{"compound": "zinc-blende BN", "system": "Si_B-C_N complex, charge 0, atom: B with 1 C at 1.55 Å and 3 N at 1.56 to 1.59 Å, 1.5 Å from the defect", "method": "r2SCAN ΔSCF", "remark": "such values missed their lab check, which had only other elements", "ΔEB(B 1s) relative to the perfect crystal [eV]": -1.08, "B 1s initial-state CLS vs. defect-free bulk [eV]": -0.96, "final-state contribution to the B 1s core-level shift relative to the perfect crystal [eV]": -0.12}
{"compound": "4H-SiC", "system": "B_Si-B_C complex, 4H polytype, charge 0, on the C site with 4 Si at 1.89 Å and the Si site with 4 C at 1.89 to 1.90 Å, atom: B with 3 C at 1.64 to 1.65 Å, part of the defect", "method": "PBEsol ΔSCF on r2SCAN geometries", "remark": "such values missed their lab check, which had only other elements", "B 1s XPS chemical shift vs. B on the Si site (q = -1) [eV]": 0.74}
{"compound": "(101) facet of SiO₂ in the α-cristobalite phase capped with 4.9 OCH₃ per nm²", "system": "B atom (in BCl2; bonded to 2 Cl, and to O of the surface) of reacted BCl3 (split into BCl2 (on O) and CH3Cl (with CH3 from the slab, with no bond to the surface)), coverage 0.61 per nm²", "method": "r2SCAN ΔSCF on r2SCAN+rVV10 geometries", "remark": "not checked against measurements; other products may be lower", "B 1s chemical shift referenced to the boron atom bonded to 3 Cl in the free BCl₃ molecule [eV]": -1.84, "initial-state contribution to the B 1s core-level shift relative to B bonded to 3 Cl in gas-phase BCl₃ [eV]": -1.23, "final-state component ΔE_final of the B 1s shift from B bonded to 3 Cl in BCl₃ gas [eV]": -0.61}
{"compound": "bare TiN(100)", "system": "B atom (bonded to 3 C, and to N of the surface) of intact adsorbed BMe3, coverage 0.86 per nm²", "method": "r2SCAN ΔSCF on r2SCAN+rVV10 geometries", "remark": "not checked against measurements; the hole is probably overscreened in this small cell", "core-level B 1s binding-energy shift (relative to B bonded to 3 C in gaseous BMe3, after adding the adsorbate-free surface's work function) [eV]": -3.09, "final-state (screening) part of the B 1s shift (relative to B bonded to 3 C in gaseous BMe3, after adding the adsorbate-free surface's work function) [eV]": -3.00}